With DFT-PBEsol, we obtain for tetragonal Hf$_4$MoN$_4$ (I4/m, no. 87) (on the lattice of Hf4ZrN4) an elastic constant C$_{33}$ of 532.0 GPa, an elastic constant C$_{44}$ of 121.7 GPa, a Poisson's ratio ν$_H$ in the Hill approximation of 0.234, an aggregate compressional wave velocity V$_P$ of 5.482 km s⁻¹, a polycrystalline shear wave velocity of 3.231 km s⁻¹ and a Debye temperature from elastic wave velocities of 456.3 K. With DFT-PBEsol, we obtain for rhombohedral Nb$_3$Ta$_2$Mo$_2$ (R$\bar{3}$m, no. 166) an elastic constant C$_{33}$ of 315.2 GPa, an elastic constant C$_{44}$ of 77.77 GPa, a Poisson's ratio ν$_H$ in the Hill approximation of 0.382, an aggregate compressional wave velocity V$_P$ of 4.963 km s⁻¹, a polycrystalline shear wave velocity of 2.171 km s⁻¹ and a Debye temperature from elastic wave velocities of 284.9 K. Calculations on hexagonal Y$_2$HfCu$_6$ (P6/mmm, no. 191) with DFT-PBEsol yield an elastic constant C$_{33}$ of 106.3 GPa, an elastic constant C$_{44}$ of 27.11 GPa, a Poisson's ratio ν$_H$ in the Hill approximation of 0.378, an aggregate compressional wave velocity V$_P$ of 4.094 km s⁻¹, a polycrystalline shear wave velocity of 1.812 km s⁻¹ and a Debye temperature from elastic wave velocities of 239.4 K. With DFT-PBEsol, we obtain for tetragonal Hf$_3$Pd$_5$ (P4/mmm, no. 123) an elastic constant C$_{33}$ of 292.4 GPa, an elastic constant C$_{44}$ of 58.60 GPa, a Poisson's ratio ν$_H$ in the Hill approximation of 0.356, an aggregate compressional wave velocity V$_P$ of 4.388 km s⁻¹, a polycrystalline shear wave velocity of 2.074 km s⁻¹ and a Debye temperature from elastic wave velocities of 271.6 K. With DFT-r2SCAN, we obtain for Sc2CuAl3 (P3m1) (on the lattice of Sc2CuGa3) an elastic constant C$_{33}$ of 122.4 GPa, an elastic constant C$_{44}$ of 88.93 GPa, a Poisson's ratio ν$_H$ in the Hill approximation of 0.225, an aggregate compressional wave velocity V$_P$ of 7.178 km s⁻¹, a polycrystalline shear wave velocity of 4.274 km s⁻¹ and a Debye temperature from elastic wave velocities of 546.0 K. With DFT-r2SCAN, we obtain for trigonal CdHgZnTe$_3$ (P3m1, no. 156) an elastic constant C$_{33}$ of 77.74 GPa, an elastic constant C$_{44}$ of 14.39 GPa, a Poisson's ratio ν$_H$ in the Hill approximation of 0.329, an aggregate compressional wave velocity V$_P$ of 3.178 km s⁻¹, a polycrystalline shear wave velocity of 1.603 km s⁻¹ and a Debye temperature from elastic wave velocities of 167.0 K. With DFT-HSE06, we obtain for hexagonal RbAlAsH (P6$_3$mc, no. 186) (on the lattice of RbAlPH) an elastic constant C$_{33}$ of 64.79 GPa, an elastic constant C$_{44}$ of 26.31 GPa, a Poisson's ratio ν$_H$ in the Hill approximation of 0.265, an aggregate compressional wave velocity V$_P$ of 4.832 km s⁻¹, a polycrystalline shear wave velocity of 2.731 km s⁻¹ and a Debye temperature from elastic wave velocities of 324.0 K. In the lab, MnSn2 (tetragonal, I4/mcm) shows an ordered moment of 2.33 μB (for Mn, 4.2 K). Calculations on MnSn2 (I4/mmm) with DFT-r2SCAN (remark: not the ground state) yield an elastic constant C$_{33}$ of 42.71 GPa, an elastic constant C$_{44}$ of -68.81 GPa and a maximum atom-resolved spin moment of 4.082 μB. With DFT-r2SCAN, we obtain for rhombohedral Ba$_4$Pd$_4$Li$_3$AuZn$_4$ (R3m, no. 160) an elastic constant C$_{33}$ of 58.08 GPa, an elastic constant C$_{44}$ of 10.99 GPa, a Poisson's ratio ν$_H$ in the Hill approximation of 0.337, an aggregate compressional wave velocity V$_P$ of 3.208 km s⁻¹, a polycrystalline shear wave velocity of 1.590 km s⁻¹ and a Debye temperature from elastic wave velocities of 183.0 K. With DFT-PBEsol, we obtain for trigonal Sc$_4$Sb$_2$BiP (P$\bar{3}$m1, no. 164) an elastic constant C$_{33}$ of 120.1 GPa, an elastic constant C$_{44}$ of 66.38 GPa, a Poisson's ratio ν$_H$ in the Hill approximation of 0.278, an aggregate compressional wave velocity V$_P$ of 4.703 km s⁻¹, a polycrystalline shear wave velocity of 2.608 km s⁻¹ and a Debye temperature from elastic wave velocities of 302.9 K. With DFT-r2SCAN, we obtain for hexagonal YRu$_2$Cd$_3$ (P6/mmm, no. 191) an elastic constant C$_{33}$ of 223.1 GPa, an elastic constant C$_{44}$ of 47.00 GPa, a Poisson's ratio ν$_H$ in the Hill approximation of 0.365, an aggregate compressional wave velocity V$_P$ of 4.279 km s⁻¹, a polycrystalline shear wave velocity of 1.972 km s⁻¹ and a Debye temperature from elastic wave velocities of 244.1 K. Calculations on rhombohedral SrTiH$_4$ (R$\bar{3}$m, no. 166) with DFT-HSE06 yield an elastic constant C$_{33}$ of 184.9 GPa, an elastic constant C$_{44}$ of 53.72 GPa, a Poisson's ratio ν$_H$ in the Hill approximation of 0.250, an aggregate compressional wave velocity V$_P$ of 6.009 km s⁻¹, a polycrystalline shear wave velocity of 3.469 km s⁻¹ and a Debye temperature from elastic wave velocities of 522.8 K. Calculations on rhombohedral KTaO$_2$ (R3m, no. 160) with DFT (LDA) yield an elastic constant C$_{33}$ of 345.2 GPa, an elastic constant C$_{44}$ of 69.16 GPa, a Poisson's ratio ν$_H$ in the Hill approximation of 0.249, an aggregate compressional wave velocity V$_P$ of 5.968 km s⁻¹, a polycrystalline shear wave velocity of 3.452 km s⁻¹ and a Debye temperature from elastic wave velocities of 497.8 K. Calculations on trigonal Cr$_2$Ga$_2$Se$_5$ (P$\bar{3}$m1, no. 164) with r2SCAN+rVV10 yield an elastic constant C$_{33}$ of 58.77 GPa, an elastic constant C$_{44}$ of 13.90 GPa, a maximum atom-resolved spin moment of 3.704 μB, an orbital magnetic moment of the most magnetic element of -0.002 μB and a Poisson's ratio ν$_H$ in the Hill approximation of 0.292. With N12, we obtain for trigonal BaSrMgH$_6$ (P3m1, no. 156) an elastic constant C$_{33}$ of 82.32 GPa, an elastic constant C$_{44}$ of 36.04 GPa, a Poisson's ratio ν$_H$ in the Hill approximation of 0.173, an aggregate compressional wave velocity V$_P$ of 4.949 km s⁻¹, a polycrystalline shear wave velocity of 3.112 km s⁻¹ and a Debye temperature from elastic wave velocities of 438.3 K. Calculations on tetragonal MgNi$_4$Zn$_3$ (P4/mmm, no. 123) with DFT-PBEsol yield an elastic constant C$_{33}$ of 175.2 GPa, an elastic constant C$_{44}$ of 113.9 GPa, a Poisson's ratio ν$_H$ in the Hill approximation of 0.303, an aggregate compressional wave velocity V$_P$ of 5.478 km s⁻¹, a polycrystalline shear wave velocity of 2.909 km s⁻¹ and a Debye temperature from elastic wave velocities of 424.0 K.